In the lab, Mn3Si (β) shows a density of 6.6 g/cm³ (high-temperature form). DFT-r2SCAN gives Mn₃Si (I4̄, no. 82) a volumetric mass density of 5.83 g/cm3, an energy relative to competing phases of 86 meV per atom, a cohesive energy of the solid of 3.79 eV/atom and an electronic DOS g(E_F) of 0.43 per eV per atom.
r2SCAN+U gives FeSbO4 (Cmmm) a Λ_50 (r2SCAN+U phonon BTE, 300 K) of 58.4 nm and a four-phonon scattering fraction for heat-carrying modes at 300 K from the Boltzmann transport equation with r2SCAN+U of 3.9 %.
r2SCAN+rVV10 predicts that SrYAgS3 (C2/m) has a volumetric mass density of 4.59 g/cm3, an energy relative to competing phases of 2 meV per atom and a cohesive energy of the solid of 5.01 eV/atom.
HSE06+D3 predicts that LaTeCl (P4/nmm) has an enthalpy of formation of -2.33 eV/atom.
DD-r2SCANH with spin-orbit coupling predicts that InNbO4 (P2/c) has a calculated energy band gap of 5.55 eV.
DFT-r2SCAN gives LaYAl4 (F-43m) an electrical resistivity due to phonon scattering at 300 K along the least resistive direction of 68.35 μΩ-cm.
DFT-r2SCAN predicts that the (201̄) facet of InGa₂AlO₆ (Cm, no. 8) has a surface formation energy of 1.04 J/m2.
DFT-r2SCAN gives the (401̄) facet of NbMo₄ (C2/m, no. 12) a surface formation energy of 2.91 J/m2.
r2SCAN+U gives LiMnVO4 (P4122) a bulk modulus of 112 GPa.
DFT-PBEsol gives Ni₇Ge (Fm3̄m, no. 225) a volumetric mass density of 9.41 g/cm3, an energy relative to competing phases of 21 meV per atom and an electronic DOS g(E_F) of 1.38 per eV per atom.
DD-r2SCANH with spin-orbit coupling gives Sb3AsS6 (Pmc21) a calculated energy band gap of 1.42 eV.
r2SCAN, with independent particles gives LaCoNi₄ (Cmmm, no. 65) an extinction coefficient k of the film at 193 nm of 2.02, a film RI at 193 nm of 1.03 and a film thickness required to reach an optical density of 3 at 193 nm of 56 nm.
r2SCAN+U predicts that Ca₂Co(SO₃)₃ (P1̄, no. 2) (remark: the magnetic order is undecided) has a magnetic moment of 0.20 μB/atom.
AMSET without the carriers' screening of phonons (r2SCAN's bands fitted to HSE06's, with spin-orbit coupling) gives BiSb₃Te₆ (R3m, no. 160) a best-to-worst-axis S²σ ratio at 600 K from AMSET, at the electron concentration that maximizes the best-axis S²σ of 8.7, a (S²σ)_max along the best-performing axis (n-type, T = 600 K, AMSET) of 29.5 μW/(cm K²), an electrical conductivity at an electron concentration of 10¹⁹ cm⁻³ and 600 K (AMSET) of 351 S/cm and an electron mobility at n = 10¹⁹ cm⁻³ and 600 K (AMSET) of 105 cm²/(V s).
Boltzmann equation in r2SCAN+rVV10, with Po's mass set to 79 predicts that Mg₂Al₂Po₅ (P3̄m1, no. 164) (temperature: 300, mass of: Po, mass: 79.0) has a share of κ_lat due to interband phonon tunnelling at 300 K (r2SCAN, Boltzmann equation, mass substitution on one element) of 5.81 %, a 4-phonon to total scattering rate ratio τ_4ph⁻¹/τ_tot⁻¹ for heat-carrying modes with one element's mass rescaled (phonon BTE, r2SCAN, 300 K) of 15.2 %, a phonon MFP at 50% κ_L accumulation at 300 K from the r2SCAN BTE with the atomic mass of one element modified of 20.8 nm, a r2SCAN phonon thermal conductivity in the a direction at 300 K from Boltzmann transport theory with one element's mass artificially altered of 3.02 W m-1 K-1, a b-axis lattice thermal conductivity at 300 K (BTE, r2SCAN) with the atomic mass of one element changed of 3.02 W m-1 K-1 and a κ_ph ∥ c (300 K, phonon BTE, DFT-r2SCAN, modified mass for one element) of 0.89 W m-1 K-1.
Meep, on PBEsol gives HfZnGa (P6̄m2, no. 187) (gap: HSE06, wavelength: 365, period: 100, width: 30, height: 150) a wire grid polarizer contrast ratio at 365 nm of 44.3 dB and a wire-grid polarizer transmittance at 365 nm of 62 %.